Relaxed structures from a DFT study of these cases:
- C on N's site with added H near the interface of Si3N4 on the polar faces of GaN
- C on N's site near the interface of Si3N4 on the polar faces of GaN

They can include metastable forms and reference structures, such as a clean host or a free molecule. Learned potentials proposed many of the starting structures, and made any amorphous part.

A periodic cell (CGa75H22N145Si50), relaxed in r2SCAN:
293
Lattice="11.4786 0 0 -0.4415 11.4701 0 -0.2932 -0.2245 23.9293" pbc="T T T"
H 7.221 10.333 0.009
N 10.15 1.231 0.438
N 0.013 6.63 0.526
N 9.174 4.402 0.682
N 1.678 0.437 0.833
N 6.983 1.963 0.797
N 3.836 2.708 0.829
N 0.745 3.562 0.824
N 6.126 4.976 0.755
N 2.155 8.869 0.797
N 10.527 9.639 0.773
N 4.295 11.093 0.774
N 3.036 5.775 0.88
N 8.292 7.349 0.91
N 5.25 8.076 0.868
N 7.405 10.41 0.998
Ga 8.728 2.496 1.248
Ga 1.759 7.049 1.322
Ga 10.117 7.845 1.337
Ga 9.219 10.972 1.311
Ga 0.391 1.676 1.354
Ga 5.686 3.171 1.409
Ga 2.566 4.066 1.431
Ga 10.941 4.876 1.409
Ga 4.747 6.259 1.389
Ga 0.83 10.187 1.377
Ga 6.517 0.273 1.453
Ga 3.365 0.898 1.452
Ga 7.836 5.56 1.459
Ga 6.987 8.615 1.532
Ga 3.904 9.337 1.476
N 0.342 1.74 3.331
N 8.786 2.502 3.267
N 10.959 4.835 3.331
N 1.65 7.115 3.302
N 10.086 7.854 3.298
N 9.207 10.94 3.289
N 6.52 0.193 3.403
N 3.468 0.946 3.402
N 5.65 3.259 3.372
N 2.55 3.97 3.369
N 7.863 5.55 3.381
N 4.789 6.293 3.354
N 6.994 8.611 3.426
N 3.892 9.362 3.384
N 0.801 10.13 3.351
Ga 2.964 5.795 3.825
Ga 1.674 0.453 3.982
Ga 10.081 1.234 3.987
Ga 7.005 1.989 3.962
Ga 3.897 2.731 4.018
Ga 0.789 3.504 3.987
Ga 9.203 4.265 3.97
Ga 6.085 5.035 4.017
Ga -0.077 6.613 3.999
Ga 8.331 7.346 4.012
Ga 2.114 8.87 4.011
Ga 10.519 9.652 3.968
Ga 7.443 10.416 3.998
Ga 5.215 8.068 4.063
Ga 4.331 11.141 4.06
N 2.797 5.798 5.816
N 7.012 1.973 5.934
N 0.823 3.519 5.947
N 9.245 4.253 5.924
H 3.624 6.395 5.892
N -0.117 6.592 5.95
N 10.52 9.661 5.931
N 1.685 0.474 5.957
N 10.101 1.232 5.953
N 3.912 2.759 5.974
N 6.183 4.978 5.971
N 8.352 7.346 5.957
C 5.211 8.088 5.996
N 2.094 8.897 5.965
N 7.471 10.434 5.953
N 4.324 11.171 6.005
Ga 6.551 0.193 6.596
Ga 3.445 0.972 6.62
Ga 0.381 1.743 6.621
Ga 8.765 2.483 6.587
Ga 5.688 3.218 6.608
Ga 2.586 4.012 6.597
Ga 10.994 4.79 6.585
Ga 7.967 5.541 6.559
Ga 1.61 7.144 6.593
Ga 10.083 7.899 6.601
Ga 7 8.653 6.575
Ga 3.889 9.354 6.628
Ga 0.796 10.174 6.617
Ga 9.217 10.925 6.609
Ga 5.241 6.384 6.801
N 8.766 2.501 8.542
N 2.593 4.034 8.548
N 11.005 4.798 8.539
N 7.896 5.567 8.505
N 1.724 7.097 8.527
N 7.019 8.639 8.546
N 6.551 0.192 8.564
N 3.447 0.981 8.579
N 0.397 1.741 8.597
N 5.68 3.231 8.558
N 4.839 6.272 8.64
N 10.118 7.912 8.555
N 3.881 9.372 8.586
N 0.816 10.16 8.594
N 9.223 10.921 8.573
Ga 9.223 4.3 9.135
Ga -0.05 6.607 9.145
Ga 8.345 7.362 9.134
Ga 10.097 1.235 9.2
Ga 7.005 1.967 9.196
Ga 3.906 2.757 9.224
Ga 0.845 3.524 9.24
Ga 6.174 4.979 9.222
Ga 3.022 5.811 9.195
Ga 5.246 8.125 9.172
Ga 2.132 8.873 9.233
Ga 7.456 10.406 9.198
Ga 4.317 11.153 9.185
Ga 1.712 0.451 9.286
Ga 10.549 9.69 9.288
N 8.355 7.377 11.049
N 10.074 1.249 11.14
N 9.211 4.343 11.058
N 3.015 5.81 11.141
N -0.05 6.639 11.062
N 5.255 8.059 11.101
N 4.282 11.105 11.123
N 7.003 1.96 11.165
N 3.905 2.765 11.178
N 0.841 3.535 11.237
N 6.163 4.977 11.151
N 2.148 8.837 11.19
N 7.44 10.401 11.168
N 1.724 0.434 11.27
N 10.56 9.748 11.323
Ga 6.483 0.156 11.724
Ga 8.783 2.567 11.705
Ga 10.972 4.871 11.659
Ga 7.891 5.627 11.737
Ga 4.808 6.257 11.71
Ga 10.102 7.903 11.739
Ga 7.012 8.594 11.714
Ga 5.678 3.209 11.798
Ga 1.684 7.055 11.823
Ga 3.934 9.293 11.762
Ga 3.495 0.971 11.871
Ga 0.361 1.719 11.855
Ga 2.614 4.061 11.926
Ga 9.136 11.007 11.876
Ga 0.933 10.109 12.017
H 0.218 1.531 13.392
H 3.772 1.128 13.453
N 6.107 -0.01 13.554
N 8.951 2.951 13.557
N 10.801 5.199 13.591
N 8.091 5.777 13.649
N 5.016 6.103 13.606
N 10.006 7.821 13.636
N 6.992 8.282 13.602
N 1.41 7.122 13.745
N 2.957 4.274 13.8
N 4.064 8.682 13.752
N 9.031 -0.009 13.938
N 5.585 3.129 13.876
H -0.007 4.534 14.009
N 1.572 9.811 13.963
H 6.556 3.378 14.101
Si 9.158 4.571 14.092
H 4.267 9.618 14.137
Si 8.41 7.421 14.158
Si 5.501 7.61 14.199
Si -0.21 6.835 14.27
Si 4.562 4.648 14.36
H 0.451 2.654 14.453
Si 2.389 8.332 14.486
H 9.329 10.963 14.488
Si 5.599 1.32 14.581
Si 6.965 11.168 14.623
Si 8.838 1.71 14.716
N 0.556 3.394 15.153
N 7.259 1.367 15.283
Si 2.179 3.9 15.267
Si 0.897 10.591 15.255
N 1.521 0.799 15.504
N 10.672 10.635 15.681
N 3.37 2.73 15.847
N 9.21 4.321 15.757
N 4.656 0.448 15.906
N 10.101 1.829 15.912
N 5.698 7.641 15.91
N 8.476 7.858 15.862
N 6.592 10.166 15.93
N -0.383 6.783 16.018
N 4.713 4.825 16.09
Si 10.62 3.451 16.177
N 2.807 8.034 16.174
Si -0.101 0.796 16.284
Si 3.02 1.168 16.279
H 9.054 5.111 16.37
N 1.956 5.249 16.396
Si 7.042 8.581 16.445
Si 9.81 7.578 16.902
Si 4.379 7.919 16.905
N 1.293 10.023 16.898
Si 5.273 10.855 16.921
Si 4.54 3.332 16.981
H 6.426 2.054 17.064
Si 3.45 5.386 17.203
Si 0.505 5.744 17.155
Si -0.36 10.189 17.302
N 4.252 9.568 17.534
N 11.08 4.2 17.616
Si 2.514 9.159 17.605
N 5.697 2.351 17.718
H 6.814 6.034 17.831
N 2.589 1.345 17.925
N 10.309 8.907 17.945
N -0.142 0.307 18.006
N 9.399 6.425 18.088
N 4.067 6.689 18.103
N 6.857 0.112 18.173
N 3.496 3.993 18.197
N 7.089 8.758 18.156
H 2.043 0.604 18.338
H 8.748 2.129 18.64
N 0.607 6.738 18.59
Si 7.927 5.98 18.792
Si 2.669 2.723 18.933
Si 7.374 10.351 18.882
N 9.644 2.195 19.117
Si 10.063 3.876 19.052
Si 5.915 1.264 19.15
N 8.355 4.415 19.334
N 2.107 8.84 19.338
Si 10.362 0.675 19.42
Si 10.568 6.502 19.374
N 8.98 10.662 19.504
Si 10.111 9.287 19.648
Si 6.502 8.116 19.72
Si 4.278 6.266 19.826
N 4.975 -0.076 19.946
Si 1.606 7.258 19.943
N 1.296 3.018 19.962
N 3.811 2.291 20.116
N 10.928 4.968 20.076
N 5.429 4.891 20.163
N 7.496 6.849 20.244
N 2.567 5.85 20.274
N 9.898 7.761 20.318
N 4.894 7.914 20.274
N 6.638 9.745 20.317
N 6.399 2.462 20.367
Si 7.114 4.026 20.433
N 2.14 0.31 20.503
Si 1.125 4.644 20.611
N -0.028 9.879 20.604
Si 1.717 10.055 20.584
Si 3.774 0.731 20.789
Si 4.894 3.358 20.751
Si 4.779 9.728 20.803
N 10.987 0.927 21.135
Si 1.128 1.588 21.051
H -0.388 10.693 21.119
Si 8.69 7.362 21.467
H 0.165 8.224 21.521
N 0.702 7.357 21.559
N 3.136 9.869 21.676
Si 7.259 10.085 21.916
N 8.359 0.278 22.14
N 7.358 4.29 22.171
N 0.769 4.822 22.319
N 8.204 8.738 22.316
N 4.511 3.631 22.407
N 9.538 6.014 22.352
N 5.527 10.14 22.402
H 7.557 0.818 22.488
N 4.077 0.933 22.464
Si 9.797 1.252 22.497
N 1.671 2.294 22.533
N 10.112 3.027 22.512
H 5.494 6.112 22.557
Si -0.174 6.228 22.639
Si 8.961 4.388 22.834
Si 5.784 4.714 22.937
Si 3.426 2.397 23.038
Si 0.37 3.343 23.033
Si 4.049 10.823 22.957
H 1.92 8.66 23.705
H 10.162 9.399 23.681
H 7.948 7.264 23.827
H 4.991 7.907 23.778

A periodic cell (CGa75H22N145Si50), relaxed in r2SCAN:
293
Lattice="11.4786 0 0 -0.4415 11.4701 0 -0.2932 -0.2245 23.9293" pbc="T T T"
H 7.231 10.336 0.012
N 10.157 1.226 0.443
N 0.027 6.622 0.541
N 9.18 4.395 0.683
N 1.681 0.428 0.837
N 6.989 1.953 0.799
N 3.836 2.708 0.836
N 0.757 3.559 0.834
N 6.134 4.966 0.752
N 3.04 5.766 0.834
N 2.154 8.851 0.812
N 10.532 9.631 0.78
N 4.299 11.089 0.775
N 8.306 7.342 0.912
N 5.258 8.069 0.868
N 7.413 10.405 1.002
Ga 8.733 2.49 1.251
Ga 10.132 7.834 1.344
Ga 9.227 10.968 1.315
Ga 0.398 1.673 1.357
Ga 5.69 3.161 1.405
Ga 10.946 4.868 1.416
Ga 4.742 6.241 1.365
Ga 1.779 7.024 1.355
Ga 0.835 10.178 1.381
Ga 6.521 0.265 1.458
Ga 3.367 0.896 1.452
Ga 2.577 4.079 1.457
Ga 7.843 5.552 1.455
Ga 7.002 8.608 1.522
Ga 3.905 9.332 1.465
N 0.349 1.736 3.335
N 8.79 2.497 3.27
N 10.963 4.827 3.336
N 4.802 6.261 3.325
N 1.691 7.085 3.342
N 10.106 7.842 3.306
N 9.214 10.931 3.296
N 6.525 0.179 3.411
N 3.468 0.941 3.403
N 5.653 3.244 3.367
N 2.563 3.993 3.4
N 7.874 5.543 3.376
N 7.004 8.595 3.424
N 3.899 9.35 3.379
N 0.809 10.12 3.356
Ga 1.675 0.447 3.987
Ga 10.086 1.231 3.991
Ga 7.008 1.981 3.963
Ga 3.897 2.728 4.024
Ga 0.798 3.504 3.995
Ga 9.208 4.26 3.98
Ga 6.102 5.014 4.007
Ga 3.017 5.796 3.969
Ga -0.053 6.597 4.01
Ga 8.35 7.332 4.009
Ga 5.215 8.013 3.96
Ga 2.119 8.859 4.015
Ga 10.527 9.643 3.973
Ga 7.453 10.405 4.006
Ga 4.328 11.14 4.056
H 5.461 9.194 5.574
N 7 1.985 5.935
N 9.214 4.27 5.931
N 3.03 5.819 5.936
N 10.516 9.653 5.935
N 1.68 0.467 5.961
N 10.094 1.231 5.955
N 3.899 2.756 5.974
N 0.812 3.518 5.951
N 6.114 5.047 5.952
N -0.056 6.576 5.958
N 8.39 7.329 5.953
C 5.249 8.19 5.958
N 2.078 8.886 5.968
N 7.463 10.411 5.967
N 4.317 11.164 6.01
Ga 6.55 0.202 6.605
Ga 3.439 0.983 6.622
Ga 0.378 1.743 6.624
Ga 8.759 2.491 6.586
Ga 5.671 3.253 6.588
Ga 2.579 4.038 6.596
Ga 10.978 4.789 6.589
Ga 7.891 5.553 6.559
Ga 4.79 6.33 6.577
Ga 1.712 7.088 6.591
Ga 10.13 7.877 6.603
Ga 7.093 8.595 6.638
Ga 0.782 10.168 6.625
Ga 9.214 10.924 6.611
Ga 3.795 9.387 6.681
N 8.758 2.502 8.539
N 5.667 3.25 8.541
N 10.992 4.797 8.542
N 7.884 5.574 8.499
N 4.795 6.312 8.528
N 1.72 7.1 8.535
N 6.544 0.2 8.568
N 3.442 0.983 8.58
N 0.39 1.74 8.598
N 2.58 4.035 8.555
N 10.118 7.911 8.555
N 7.024 8.636 8.566
N 3.87 9.378 8.601
N 0.811 10.161 8.599
N 9.217 10.921 8.574
Ga 9.206 4.305 9.129
Ga -0.048 6.605 9.142
Ga 8.353 7.352 9.143
Ga 5.239 8.102 9.14
Ga 10.088 1.238 9.199
Ga 6.991 1.988 9.188
Ga 3.897 2.765 9.216
Ga 0.837 3.525 9.242
Ga 6.13 5.033 9.15
Ga 3.021 5.816 9.194
Ga 2.115 8.867 9.248
Ga 7.45 10.414 9.204
Ga 4.313 11.163 9.193
Ga 1.705 0.454 9.289
Ga 10.543 9.689 9.292
N 10.065 1.249 11.139
N 9.199 4.345 11.053
N 6.143 4.995 11.103
N 3.01 5.811 11.141
N -0.055 6.64 11.061
N 8.353 7.379 11.052
N 5.248 8.057 11.079
N 4.276 11.107 11.126
N 6.994 1.969 11.157
N 3.897 2.766 11.171
N 0.831 3.535 11.239
N 2.141 8.838 11.197
N 7.432 10.405 11.169
N 1.719 0.436 11.273
N 10.555 9.75 11.326
Ga 6.477 0.165 11.722
Ga 8.775 2.57 11.7
Ga 10.961 4.873 11.655
Ga 7.872 5.625 11.722
Ga 4.8 6.261 11.705
Ga 10.099 7.903 11.741
Ga 7.002 8.594 11.706
Ga 5.669 3.227 11.774
Ga 1.678 7.053 11.824
Ga 3.933 9.291 11.754
Ga 3.489 0.976 11.871
Ga 0.352 1.72 11.856
Ga 2.607 4.061 11.923
Ga 9.129 11.008 11.878
Ga 0.928 10.112 12.021
H 0.206 1.527 13.392
H 3.765 1.132 13.452
N 6.104 -0.007 13.552
N 8.947 2.95 13.553
N 10.795 5.199 13.588
N 8.082 5.774 13.638
N 5.015 6.102 13.601
N 10.001 7.819 13.637
N 6.986 8.282 13.595
N 1.405 7.122 13.745
N 4.061 8.68 13.746
N 2.954 4.274 13.797
N 9.028 -0.008 13.938
N 5.582 3.135 13.864
H -0.013 4.533 14.004
N 1.569 9.812 13.964
H 6.554 3.384 14.087
Si 9.152 4.571 14.085
H 4.264 9.617 14.13
Si 8.403 7.418 14.152
Si 5.498 7.609 14.196
Si -0.215 6.834 14.27
Si 4.56 4.647 14.354
H 0.448 2.655 14.45
Si 2.386 8.332 14.485
H 9.325 10.964 14.488
Si 5.597 1.325 14.576
Si 6.961 11.17 14.622
Si 8.836 1.712 14.713
N 0.553 3.395 15.15
N 7.256 1.37 15.281
Si 2.177 3.9 15.264
Si 0.895 10.591 15.257
N 1.519 0.799 15.505
N 10.67 10.636 15.681
N 3.369 2.73 15.844
N 9.206 4.323 15.751
N 4.655 0.448 15.904
N 10.098 1.831 15.911
N 5.695 7.641 15.907
N 8.471 7.854 15.859
N 6.59 10.166 15.928
N -0.385 6.782 16.018
N 4.711 4.825 16.086
Si 10.617 3.454 16.173
N 2.805 8.034 16.172
Si -0.103 0.797 16.284
Si 3.02 1.168 16.277
H 9.048 5.112 16.364
N 1.955 5.248 16.396
Si 7.04 8.58 16.443
Si 9.807 7.577 16.9
Si 4.377 7.919 16.903
N 1.29 10.021 16.899
Si 5.271 10.855 16.919
Si 4.539 3.332 16.979
H 6.424 2.052 17.062
Si 3.45 5.385 17.201
Si 0.504 5.744 17.154
Si -0.363 10.19 17.302
N 4.25 9.568 17.533
N 11.077 4.199 17.614
Si 2.512 9.159 17.605
N 5.696 2.35 17.717
H 6.812 6.036 17.834
N 2.591 1.343 17.925
N 10.305 8.906 17.943
N -0.144 0.308 18.006
N 9.399 6.425 18.088
N 4.066 6.688 18.102
N 6.857 0.11 18.172
N 3.497 3.992 18.196
N 7.088 8.757 18.154
H 2.045 0.602 18.337
N 0.608 6.737 18.591
H 8.744 2.127 18.65
Si 7.927 5.98 18.792
Si 2.67 2.721 18.933
Si 7.374 10.35 18.882
Si 5.915 1.263 19.148
N 9.643 2.194 19.122
Si 10.063 3.875 19.05
N 8.355 4.413 19.33
N 2.109 8.839 19.338
Si 10.363 0.674 19.422
Si 10.568 6.5 19.373
N 8.98 10.66 19.506
Si 10.112 9.285 19.647
Si 6.504 8.114 19.72
Si 4.279 6.265 19.825
N 4.978 -0.077 19.949
Si 1.607 7.257 19.945
N 1.297 3.016 19.963
N 3.813 2.289 20.116
N 10.928 4.965 20.076
N 5.431 4.889 20.164
N 7.5 6.848 20.246
N 2.568 5.849 20.274
N 9.902 7.759 20.319
N 4.896 7.912 20.274
N 6.641 9.743 20.318
N 6.401 2.46 20.366
Si 7.118 4.023 20.431
N 2.143 0.309 20.506
Si 1.124 4.642 20.613
N -0.026 9.877 20.601
Si 1.719 10.054 20.584
Si 3.776 0.73 20.792
Si 4.896 3.356 20.751
Si 4.782 9.726 20.803
N 10.989 0.925 21.137
Si 1.13 1.587 21.053
H -0.386 10.69 21.118
Si 8.695 7.36 21.469
H 0.166 8.222 21.524
N 0.706 7.357 21.565
N 3.139 9.868 21.677
Si 7.262 10.083 21.917
N 8.364 0.275 22.145
N 7.367 4.286 22.168
N 0.772 4.819 22.321
N 8.208 8.736 22.318
N 4.517 3.626 22.409
N 9.546 6.014 22.361
N 5.531 10.139 22.404
H 7.563 0.813 22.498
N 4.079 0.932 22.468
Si 9.803 1.249 22.5
N 1.675 2.292 22.536
N 10.121 3.023 22.518
H 5.501 6.106 22.559
Si -0.164 6.227 22.649
Si 8.97 4.384 22.835
Si 5.793 4.707 22.933
Si 3.428 2.397 23.044
Si 0.379 3.342 23.042
Si 4.052 10.822 22.956
H 1.908 8.622 23.719
H 10.165 9.391 23.688
H 7.969 7.256 23.829
H 5.002 7.906 23.778

A periodic cell (CGa75H22N145Si50), relaxed in r2SCAN:
293
Lattice="11.4786 0 0 -0.4415 11.4701 0 -0.2932 -0.2245 23.9293" pbc="T T T"
H 7.257 10.389 0.001
N 10.169 1.235 0.442
N 0.043 6.629 0.545
N 9.191 4.403 0.685
N 1.691 0.434 0.839
N 6.998 1.97 0.796
N 3.844 2.716 0.838
N 0.769 3.568 0.837
N 6.141 4.978 0.756
N 2.17 8.857 0.822
N 10.546 9.637 0.782
N 4.309 11.099 0.775
N 3.061 5.778 0.852
N 8.324 7.343 0.907
N 5.272 8.082 0.868
N 7.43 10.429 0.993
Ga 8.743 2.5 1.25
Ga 10.149 7.84 1.345
Ga 9.246 10.98 1.314
Ga 0.41 1.682 1.359
Ga 5.696 3.174 1.408
Ga 10.957 4.876 1.42
Ga 4.76 6.258 1.392
Ga 1.794 7.031 1.368
Ga 0.849 10.185 1.385
Ga 6.53 0.281 1.451
Ga 3.377 0.904 1.455
Ga 2.59 4.09 1.463
Ga 7.852 5.557 1.459
Ga 7.026 8.626 1.485
Ga 3.921 9.344 1.47
N 0.361 1.746 3.336
N 8.801 2.506 3.269
N 10.975 4.836 3.34
N 10.124 7.846 3.306
N 9.233 10.944 3.292
N 6.535 0.197 3.4
N 3.476 0.95 3.405
N 5.658 3.258 3.368
N 2.578 4.007 3.406
N 7.881 5.548 3.378
N 4.834 6.314 3.353
N 1.711 7.094 3.358
N 7.061 8.627 3.391
N 3.925 9.37 3.384
N 0.824 10.125 3.361
Ga 1.684 0.454 3.99
Ga 10.097 1.241 3.991
Ga 7.017 1.996 3.96
Ga 3.904 2.736 4.03
Ga 0.809 3.512 3.998
Ga 9.218 4.268 3.982
Ga 6.106 5.028 4.02
Ga 3.045 5.807 3.986
Ga -0.036 6.604 4.018
Ga 8.368 7.334 3.999
Ga 5.308 8.1 3.953
Ga 2.138 8.873 4.023
Ga 10.538 9.648 3.972
Ga 7.468 10.433 3.989
Ga 4.345 11.156 4.055
H 4.156 7.809 5.536
N 7.012 1.974 5.93
N 9.218 4.272 5.933
N 8.329 7.341 5.944
N 10.514 9.646 5.932
N 7.44 10.403 5.944
N 1.676 0.46 5.963
N 10.084 1.218 5.955
N 3.894 2.751 5.981
N 0.8 3.505 5.954
N 6.128 4.985 5.963
N 3.022 5.792 5.96
N -0.065 6.586 5.965
C 5.132 8.064 5.966
N 2.122 8.895 5.982
N 4.327 11.205 6.002
Ga 6.975 8.615 6.549
Ga 6.555 0.205 6.597
Ga 3.427 0.986 6.629
Ga 0.367 1.729 6.626
Ga 8.761 2.491 6.587
Ga 5.674 3.215 6.598
Ga 2.563 4.021 6.605
Ga 10.979 4.79 6.591
Ga 7.883 5.544 6.56
Ga 1.716 7.091 6.602
Ga 10.092 7.876 6.596
Ga 0.79 10.154 6.622
Ga 9.2 10.905 6.605
Ga 4.811 6.215 6.665
Ga 3.872 9.459 6.682
N 8.751 2.494 8.54
N 10.986 4.788 8.544
N 7.871 5.558 8.499
N 1.711 7.089 8.544
N 10.095 7.901 8.547
N 6.972 8.616 8.498
N 6.536 0.188 8.561
N 3.431 0.97 8.586
N 0.376 1.724 8.6
N 5.66 3.224 8.551
N 2.564 4.013 8.565
N 4.78 6.257 8.598
N 3.869 9.374 8.603
N 0.8 10.149 8.596
N 9.197 10.903 8.567
Ga 9.2 4.298 9.129
Ga -0.064 6.6 9.139
Ga 8.318 7.35 9.114
Ga 5.214 8.074 9.14
Ga 10.074 1.221 9.196
Ga 6.989 1.97 9.194
Ga 3.887 2.75 9.227
Ga 0.822 3.508 9.247
Ga 6.131 4.996 9.181
Ga 2.995 5.79 9.217
Ga 2.111 8.86 9.241
Ga 7.426 10.385 9.182
Ga 4.307 11.157 9.204
Ga 1.694 0.441 9.291
Ga 10.53 9.677 9.283
N 8.334 7.373 11.031
N 10.054 1.237 11.136
N 9.192 4.337 11.053
N 6.139 4.974 11.126
N -0.068 6.632 11.059
N 5.236 8.043 11.079
N 4.268 11.098 11.133
N 6.988 1.954 11.161
N 3.889 2.754 11.182
N 0.82 3.522 11.245
N 2.993 5.797 11.159
N 2.133 8.83 11.193
N 7.419 10.387 11.153
N 1.708 0.425 11.274
N 10.544 9.739 11.317
Ga 6.472 0.151 11.723
Ga 8.768 2.561 11.701
Ga 10.954 4.865 11.655
Ga 7.867 5.62 11.722
Ga 4.79 6.246 11.708
Ga 10.082 7.894 11.73
Ga 6.989 8.581 11.704
Ga 5.663 3.208 11.787
Ga 1.665 7.047 11.825
Ga 3.923 9.28 11.754
Ga 3.478 0.964 11.88
Ga 0.34 1.707 11.858
Ga 2.595 4.048 11.933
Ga 9.116 10.994 11.866
Ga 0.918 10.101 12.018
H 0.192 1.514 13.395
H 3.75 1.118 13.459
N 6.102 -0.012 13.554
N 8.944 2.946 13.553
N 10.791 5.196 13.588
N 8.08 5.772 13.636
N 5.009 6.096 13.604
N 9.994 7.816 13.629
N 6.981 8.277 13.594
N 1.399 7.12 13.746
N 4.056 8.675 13.746
N 2.95 4.267 13.804
N 9.024 -0.014 13.932
N 5.578 3.126 13.872
H -0.016 4.532 14.005
N 1.564 9.808 13.963
H 6.551 3.375 14.092
Si 9.148 4.568 14.085
H 4.261 9.612 14.128
Si 8.399 7.415 14.15
Si 5.493 7.604 14.196
Si -0.222 6.832 14.267
Si 4.556 4.642 14.359
H 0.446 2.654 14.451
Si 2.381 8.329 14.485
H 9.324 10.958 14.479
Si 5.598 1.32 14.582
Si 6.96 11.165 14.622
Si 8.835 1.707 14.712
N 0.55 3.393 15.152
N 7.257 1.364 15.283
Si 2.174 3.896 15.271
Si 0.894 10.591 15.256
N 1.52 0.798 15.507
N 10.669 10.636 15.68
N 9.202 4.321 15.752
N 4.656 0.448 15.908
N 10.096 1.829 15.91
N 3.367 2.729 15.852
N 5.693 7.639 15.907
N 8.469 7.852 15.857
N 6.59 10.163 15.929
N -0.387 6.783 16.016
N 4.711 4.823 16.09
Si 10.613 3.452 16.174
N 2.804 8.033 16.173
Si -0.104 0.797 16.283
Si 3.02 1.166 16.282
H 9.044 5.111 16.363
N 1.954 5.247 16.399
Si 7.038 8.577 16.443
Si 9.806 7.578 16.899
Si 4.375 7.918 16.903
N 1.29 10.021 16.899
Si 5.272 10.854 16.921
Si 4.54 3.332 16.983
H 6.426 2.054 17.064
Si 3.449 5.384 17.204
Si 0.502 5.745 17.153
Si -0.363 10.19 17.301
N 4.25 9.567 17.533
N 11.076 4.2 17.614
Si 2.512 9.159 17.605
N 5.698 2.351 17.72
H 6.813 6.035 17.838
N 2.593 1.341 17.93
N 10.304 8.908 17.942
N -0.143 0.308 18.006
N 9.4 6.426 18.089
N 4.066 6.688 18.103
N 6.859 0.11 18.173
N 3.498 3.993 18.2
N 7.09 8.756 18.155
H 2.048 0.6 18.344
N 0.609 6.739 18.59
H 8.745 2.129 18.656
Si 7.929 5.98 18.795
Si 2.672 2.722 18.936
Si 7.377 10.35 18.88
N 9.646 2.195 19.124
Si 10.066 3.876 19.053
Si 5.918 1.264 19.15
N 8.358 4.415 19.333
N 2.111 8.841 19.339
Si 10.365 0.675 19.422
Si 10.571 6.502 19.372
N 8.983 10.662 19.506
Si 10.115 9.287 19.647
Si 6.506 8.114 19.721
Si 4.281 6.267 19.826
Si 1.61 7.259 19.944
N 4.98 -0.074 19.95
N 1.299 3.018 19.965
N 3.815 2.293 20.12
N 10.931 4.968 20.077
N 5.434 4.892 20.166
N 7.504 6.85 20.249
N 2.569 5.851 20.274
N 9.907 7.761 20.319
N 4.899 7.913 20.275
N 6.643 9.745 20.317
N 6.404 2.463 20.369
Si 7.122 4.025 20.436
N 2.146 0.311 20.511
Si 1.128 4.645 20.613
N -0.023 9.881 20.601
Si 1.722 10.056 20.587
Si 3.779 0.733 20.795
Si 4.9 3.359 20.754
Si 4.785 9.729 20.804
N 10.993 0.928 21.137
Si 1.134 1.591 21.056
H -0.383 10.695 21.116
Si 8.701 7.364 21.469
H 0.17 8.226 21.524
N 0.712 7.363 21.566
N 3.144 9.871 21.679
Si 7.268 10.086 21.913
N 8.37 0.279 22.145
N 7.373 4.292 22.172
N 0.78 4.824 22.322
N 8.213 8.74 22.317
N 4.523 3.633 22.412
N 9.555 6.021 22.364
N 5.537 10.144 22.403
H 7.567 0.822 22.487
N 4.084 0.937 22.47
Si 9.809 1.254 22.5
N 1.68 2.295 22.539
N 10.128 3.029 22.519
H 5.509 6.114 22.558
Si -0.154 6.233 22.652
Si 8.978 4.39 22.837
Si 5.797 4.716 22.938
Si 3.434 2.403 23.046
Si 0.387 3.348 23.044
Si 4.059 10.827 22.957
H 1.924 8.625 23.729
H 10.182 9.397 23.69
H 7.998 7.24 23.822
H 5 7.907 23.777
